Simulation summary

[VO(H₂PO₄)(H₂O)₄]⁺(aq), octahedral, doublet, ligand bound by 1 phosphoryl O, protonated at phosphoryl O ×2; ligand, in any protonation state: phosphate; B3LYP-D4/C-PCM with 12 explicit outer waters; mean coordination bond length ⟨V–O(phosphoryl)⟩: 1.977 angstrom; d_avg(V=O): 1.584 angstrom; mean V–O(water) bond distance: 2.147 angstrom; number of hydrogen bonds donated to outer-sphere water molecules: 8; number of H-bonds accepted by the solute from the outer waters: 3